| Formula | System | Method | Remark | Energy change on inserting one F atom into the solid from gaseous HF with evolution of ½ H2 gas (negative if energy is released) [eV] | E − E(F on surface) [eV] |
|---|---|---|---|---|---|
| subsurface F_i in Ru(10-10) | F coverage of 1.4 atoms/nm², most favorable site at most 2.15 Å beneath the surface | BEEF-vdW on rescaled rev-vdW-DF2 geometries | the same calculation in rev-vdW-DF2 missed its lab check on pure metals; a host atom moved far off its site | 4.26 | 4.89 |